Computed values

According to PBEsol, CdHgSe2 (P3m1, #156) (superlattice with 2/2 periodicity) has a lattice thermal conductivity κ⊥ (normal to c) at 300 K of 1.608 W m-1 K-1.